DFT results

formula  case  functional  remark  Al 2p3/2 BE (vs. E$_{vac}$ of the adsorbate-free surface, one-point calibration to experiment) [eV]
clean α-Al$_{2}$O$_{3}$(0001)  Al atom (in C4H10AlO; bonded to O and C, and to 3 O of the surface) of reacted AlMe2(OiPr) (split into C4H10AlO (on Al and O) and CH3 (on Al)), coverage 0.73 per nm²  r2SCAN ΔSCF on r2SCAN+rVV10 geometries  its lab check passed, but had no case like this; its calibration, in a metal, may not carry over; other products may be lower  80.01